DFT results

- C9H3DyO6 (P4322): r2SCAN+rVV10 electrons per atom (filled shells, Dy 5d) 1.2, band centre from the valence band top (filled shells, Dy 5d) -3.77 eV, electrons per atom (filled shells, H 1s) 0.7, band centre from the valence band top (filled shells, H 1s) -5.05 eV, electrons per atom (filled shells, C 2p) 2.5, band centre from the valence band top (filled shells, C 2p) -4.43 eV
- trigonal CaMg5P4 (P-3m1, trigonal): r²SCAN electrons per atom (filled shells, P 3p) 5.0, band centre from the valence band top (filled shells, P 3p) -2.10 eV
- tetragonal Ni5Zn2As (I4/mmm, tetragonal): r²SCAN electrons per atom (filled shells, Ni 3d) 8.9, band centre from the Fermi level (filled shells, Ni 3d) -1.84 eV, electrons per atom (filled shells, Zn 3d) 10, band centre from the Fermi level (filled shells, Zn 3d) -7.51 eV, electrons per atom (filled shells, As 4s) 1.7, band centre from the Fermi level (filled shells, As 4s) -12.59 eV
- tetragonal Rb2KCu2Cl7 (I4/mmm, tetragonal): r2SCAN+U+rVV10 electrons per atom (filled shells, Rb 4p) 6.0, band centre from the Fermi level (filled shells, Rb 4p) -9.49 eV, electrons per atom (filled shells, K 3p) 6.0, band centre from the Fermi level (filled shells, K 3p) -12.10 eV, electrons per atom (filled shells, Cu 3d) 9.4, band centre from the Fermi level (filled shells, Cu 3d) -3.52 eV